Calculated properties

[HSE06] magnesium oxide, vacancy-mediated S diffusion on the O sublattice, charge state +2: ΔEm for 3D migration = 2.37 eV, maximum saddle-point energy of jumps in which the solute moves = 1.91 eV